Simulation summary

gaseous AsMe2(OiPr), name: isopropoxydimethylarsine by ωB97M-V//ωB97X-D3(BJ) => change in the cation's energy on relaxing from the neutral's geometry -0.73 eV